Calculated properties

Formula & Space group & System & lab value & Theory & Remark & Result \\
\hline
LaFeSi & P4/nmm & - & - & r2SCAN with spin–orbit coupling & - & orbital moments (spins along [110], Fe) 0.072 μB; orbital moments (spins along c, Fe) 0.060 μB \\
Cmcm CaSO4(010) on Pm-3m CsPbF3(100) & - & - & - & r2SCAN+rVV10 with HSE06 band edges & this method missed its lab check & conduction offset (film less substrate) 2.15 eV \\
LiNbO2 & R3m & O vacancy, site 3a at 0 0 0.59 & - & r2SCAN with HSE06 band edges & - & transition level below conduction band (0/-1) 0.66 eV; transition level below conduction band (-1/-2) 0.17 eV \\
Co$_{3}$Pt & I4/mmm & - & Co3Pt (phase not stated): magnetic anisotropy constant = 2 MJ/m³ (298 K) & r2SCAN with spin–orbit coupling & - & magnetic anisotropy constant 1.42 MJ/m³; magnetic anisotropy energy 0.14 meV per magnetic atom; magnetic anisotropy field 2.4 T; magnetic hardness parameter 0.89; bound on the energy product 452 kJ/m³ \\
Hg$_{4}$ZnTe$_{5}$ & R3m & holes in the valence band & - & r2SCAN with spin–orbit coupling & The undoped crystal's own electrons and holes change the coefficient by 10 μV/K or more up to 10¹⁹ per cm³ at 300 K, up to 10¹⁹ at 600 K and up to 10²⁰ at 900 K, and the second set's often at heavier doping and lower temperature too. Those values, of which some even have their sign reversed, hang on the overlap, and on giving electrons and holes the same relaxation time. r2SCAN can close a real gap & highest power factor over relaxation time (with a coefficient of at least 100 microvolt per K, 300 K) 2.2 ×10¹⁰ W/(m K² s); highest power factor over relaxation time (with a coefficient of at least 100 microvolt per K, 600 K) 8.4 ×10¹⁰ W/(m K² s); highest power factor over relaxation time (with a coefficient of at least 100 microvolt per K, 900 K) 18 ×10¹⁰ W/(m K² s) \\
PrInO3 & Pnma & Fe on In's site & - & r2SCAN with HSE06 band edges & 4f levels left out & transition level below conduction band (0/-1) 0.70 eV \\
tantalum diarsenide (10-1)/lead selenide (100) & - & - & - & r2SCAN+rVV10 with HSE06 band edges & this method failed a lab check: a barrier's change between two metals on one substrate & electron barrier 0.25 eV; hole barrier -0.10 eV \\
TlBiHgTe$_{3}$ & Cmcm & - & - & r2SCAN+rVV10 & - & field gradient Vzz (Hg) -12.0 ×10²¹ V/m²; field gradient's asymmetry (Hg) 0.90; quadrupole coupling size (Hg) 112 MHz; highest NQR line (Hg) 63.1 MHz \\
KMnH$_{2}$Cl$_{8}$ & P-1 & - & - & r2SCAN+U+rVV10 & - & electron mass within layers 3.4 m_e; electron density of states mass 3.9 m_e; effective density of conduction states at 300 K 1.9e+20 per cm³; distance to the next conduction band of its spin 0.69 eV; distance to the conduction bottom of the other spin 2.44 eV; hole mass 5.9 m_e \\
Ba$_{2}$Sr$_{3}$Zn$_{4}$ & P2$_{1}$/c & - & - & r²SCAN & - & spin polarisation at Fermi level -2 % \\
Zr$_{5}$Co$_{2}$Au$_{2}$ & Cmce & - & - & r²SCAN & - & quadrupole coupling size (Au) 292 MHz; highest NQR line (Au) 148 MHz \\
Ba$_{2}$Fe$_{4}$AsP$_{3}$ & Amm2 & - & - & r2SCAN with spin–orbit coupling & - & magnetic anisotropy constant 0.033 MJ/m³; magnetic anisotropy energy 0.010 meV per magnetic atom \\
Fe$_{0.72}$Zr$_{0.13}$Si$_{0.15}$ metallic glass & - & - & - & r²SCAN & a learned potential made the glass; the density missed its lab check & Young's modulus 130.546 GPa; mean coordination by solid-angle shells 12.460; mean bond length by solid-angle shells 2.658 Å \\
Fe5Co6Ir & Cmmm & 193Ir Mössbauer spectrum & - & r²SCAN & - & quadrupole splitting (Ir) 0.42 mm/s; field gradient Vzz (Ir) 2.70 ×10²¹ V/m²; field gradient's asymmetry (Ir) 0.16 \\
inverse spinel Zn2SnO4 & Imma & Sn on Zn's site, site 4c at 0.25 0.25 0.25, in the growth that favours it most & - & r2SCAN with HSE06 band edges & further charges may be stable & formation energy with Fermi level at valence band top (charge 0) 1.14 eV \\
BaHf(PO4)2 & P-3 & at 300 K & - & r²SCAN & - & four phonon percent of heat carrying phonons scattering 20; tunnelling percent of conductivity 19 \\